r²SCAN + transition-state theory with r²SCAN vibrations run on monoclinic AuAl [P2₁/m], exact stoichiometry, axes chosen so that β = 92° (remark: this method missed its lab check on diffusion in compounds; a lower path may exist) finished: Arrhenius activation energy at 300 °C of the net-transport (not tracer) diffusivity of Al (across (100)) = 1.69 eV, log10 of the net-transport (not tracer) diffusivity of Al in cm²/s at 100 °C (across (100)) = -23.2, log10 of the net-transport (not tracer) diffusivity of Al in cm²/s at 300 °C (across (100)) = -15.3, log10 of the net-transport (not tracer) diffusivity of Al in cm²/s at 400 °C (across (100)) = -13.1, prefactor of the net-transport (not tracer) diffusivity of Al (across (100)) = 0.3 cm²/s, activation volume of the net-transport (not tracer) diffusivity of Al (across (100)) = 0.83 atomic volumes
PBEsol + transition-state theory with r²SCAN vibrations run on ZrAl [Cmcm], 0.2 at.% excess Al (remark: the same calculation in r2SCAN missed its lab check on diffusion in compounds; a lower path may exist) finished: Arrhenius activation energy at 300 °C of the net-transport (not tracer) diffusivity of Al (along c) = 3.15 eV, log10 of the net-transport (not tracer) diffusivity of Al in cm²/s at 100 °C (along c) = -44.3, log10 of the net-transport (not tracer) diffusivity of Al in cm²/s at 300 °C (along c) = -29.5, log10 of the net-transport (not tracer) diffusivity of Al in cm²/s at 400 °C (along c) = -25.4
PBEsol + transition-state theory with r²SCAN vibrations run on orthorhombic Cu₃Al [Pmmn], exact stoichiometry, axes chosen so that b > a (remark: the same calculation in r2SCAN missed its lab check on diffusion in compounds; leaves out a mechanism that could be faster; a lower path may exist) finished: Arrhenius activation energy at 300 °C of the net-transport (not tracer) diffusivity of Al (along c) = 2.30 eV, log10 of the net-transport (not tracer) diffusivity of Al in cm²/s at 100 °C (along c) = -32.5, log10 of the net-transport (not tracer) diffusivity of Al in cm²/s at 300 °C (along c) = -21.6, log10 of the net-transport (not tracer) diffusivity of Al in cm²/s at 400 °C (along c) = -18.6